{"formula": "rhombohedral scandium zinc aluminum oxide ScZnAlO₄", "sg": "R3m, No. 160", "case": "(112̄0) surface plane, 6.4 Å film", "xc": "LDA", "electron affinity χ [eV]": 3.17}
{"formula": "beta-silicon nitride", "case": "(0001) surface plane, 7.3 Å film", "lab value": "Si3N4 (amorphous): electron affinity = 2.1 eV", "xc": "PBE", "electron affinity χ [eV]": 3.82}
{"formula": "monoclinic Cd₄SSe₃", "sg": "Cm, No. 8", "case": "(010) surface plane, 10.6 Å film", "xc": "revPBE+D3(BJ)", "electron affinity χ [eV]": 4.09}
{"formula": "SnSSe", "case": "sheet", "xc": "PBE+D3(BJ)", "remark": "doubtful", "electron affinity χ [eV]": 5.24}
{"formula": "magnesium telluride", "case": "(101̄0) thin film, about 12 Å thick, with Se for the outermost Te", "xc": "LAK", "electron affinity χ [eV]": 3.01}
{"formula": "rhombohedral bismuth indium selenide BiInSe₃", "sg": "R3m, No. 160", "case": "2D form, 3 layers", "xc": "PBE+D3(BJ)", "remark": "doubtful", "electron affinity χ [eV]": 4.50}
{"formula": "monoclinic Pb₆S₅Se", "sg": "C2/m, No. 12", "case": "(100) surface plane, 19.2 Å film", "xc": "PBE", "electron affinity χ [eV]": 4.10}
{"formula": "orthorhombic tantalum pentoxide", "sg": "Pmmn, No. 59", "case": "(010) surface plane, 6.6 Å film", "lab value": "Ta2O5 (phase not stated): electron affinity = 3.3 eV", "xc": "PBE", "electron affinity χ [eV]": 3.66}
{"formula": "rhombohedral SnZnCTe", "sg": "R3m, No. 160", "case": "(112̄0) surface plane, 3.8 Å film", "xc": "revPBE", "electron affinity χ [eV]": 3.57}
{"formula": "cubic potassium hexafluorosilicate", "sg": "Fm3̄m, No. 225", "case": "(110) surface plane, 8.6 Å film", "xc": "PBEsol", "electron affinity χ [eV]": 1.44}
{"formula": "Sb2Se2Te", "case": "sheet, under -1.6% of biaxial strain in its plane", "xc": "PBEsol", "remark": "doubtful", "electron affinity χ [eV]": 4.38}
{"formula": "indium aluminum phosphide InAl₂P₃", "case": "(010) thin film, about 12 Å thick ({110} on the underlying cubic axes), with As for the outermost P", "xc": "PBE", "electron affinity χ [eV]": 4.26}
{"formula": "trigonal Ge₂Sn", "sg": "P3̄m1, No. 164", "case": "(112̄0) surface plane, 8.6 Å film, hydrogen-capped", "xc": "LDA", "electron affinity χ [eV]": 4.12}
{"formula": "thortveitite-type cadmium pyroarsenate", "sg": "C2/m, No. 12", "case": "(110) surface plane, 10.9 Å film", "xc": "PBE", "electron affinity χ [eV]": 5.20}
{"formula": "ZnSnO3", "sg": "C2/m", "case": "(001) surface, 12.0 Å film", "xc": "PBE", "electron affinity χ [eV]": 6.18}
{"formula": "corundum-type In2O3", "sg": "R-3c", "case": "(0001) surface, 9.7 Å film", "lab value": "In2O3 (Ia-3): electron affinity = 4.5 eV", "xc": "PBEsol", "electron affinity χ [eV]": 5.09}
{"formula": "C", "sg": "R-3", "case": "(10-11) surface, 3.9 Å film, hydrogen-capped", "xc": "r2SCAN", "electron affinity χ [eV]": 0.72}
{"formula": "barium chloride", "case": "(101̄0) thin film, about 14 Å thick", "xc": "r2SCAN", "electron affinity χ [eV]": 1.94}
{"formula": "hexagonal WSTe", "sg": "P6₃mc, No. 186", "case": "2D form, 2 layers", "xc": "PBE+D3(BJ)", "remark": "doubtful", "electron affinity χ [eV]": 3.02}
{"formula": "Al₃P₂As", "case": "(100) thin film, about 8 Å thick ({110} on the underlying cubic axes), with N for the outermost As", "xc": "PBE", "electron affinity χ [eV]": 3.88}
{"formula": "monoclinic hafnium oxide", "case": "(010) surface plane, 10.4 Å film", "lab value": "HfO2 (phase not stated): electron affinity = 2.7 eV", "xc": "PBE", "electron affinity χ [eV]": 1.89}
{"formula": "monoclinic Pt₂SnS₃Se₃", "sg": "Cm, No. 8", "case": "2D form, 2 layers", "xc": "SCAN", "remark": "doubtful", "electron affinity χ [eV]": 4.68}
{"formula": "trigonal tin dioxide", "sg": "P3̄m1, No. 164", "case": "2D form, 2 layers", "lab value": "SnO2 (P42/mnm): electron affinity = 4.5 eV", "xc": "r²SCAN+D3(BJ)", "electron affinity χ [eV]": 5.92}
{"formula": "aluminum arsenide", "case": "(110) surface plane, 6.1 Å film", "lab value": "AlAs (zincblende, F-43m): electron affinity = 3.51 eV (298 K)", "xc": "LDA", "electron affinity χ [eV]": 5.29}
{"formula": "orthorhombic tin germanide SnGe₅", "sg": "Imm2, No. 44", "case": "(010) surface plane, 6.2 Å film, hydrogen-capped", "xc": "PBEsol", "electron affinity χ [eV]": 3.76}
{"formula": "rhombohedral AlIn₄As₂Sb₃", "sg": "R3m, No. 160", "case": "(112̄0) surface plane, 6.8 Å film", "xc": "HSEsol", "electron affinity χ [eV]": 4.37}
{"formula": "orthorhombic MgSiN2", "sg": "Pna21", "case": "(100) surface, 7.9 Å film", "xc": "PBE+D3", "electron affinity χ [eV]": 2.67}
{"formula": "monoclinic yttrium oxide", "case": "(100) surface plane, 11.3 Å film", "lab value": "Y2O3 (Ia-3): electron affinity = 1.84 eV", "xc": "PBE", "electron affinity χ [eV]": 1.22}
{"formula": "Pd₂Pt₂Se₄Te₃S", "case": "2D form", "xc": "PBE0@PBE", "remark": "doubtful", "electron affinity χ [eV]": 3.40}
{"formula": "trigonal GeSi₂", "sg": "P3m1, No. 156", "case": "(112̄0) surface plane, 5.8 Å film, hydrogen-capped", "xc": "PBEsol", "electron affinity χ [eV]": 3.32}
{"formula": "gamma-gallium selenide", "case": "2D form, 3 layers", "lab value": "GaSe (phase not stated): electron affinity = 3.35 eV", "xc": "PBE0@PBE", "electron affinity χ [eV]": 3.43}
{"formula": "tetragonal indium silver telluride InAgTe₂", "sg": "P4̄2₁m, No. 113", "case": "(100) surface plane, 11.0 Å film", "xc": "r2SCAN", "electron affinity χ [eV]": 4.74}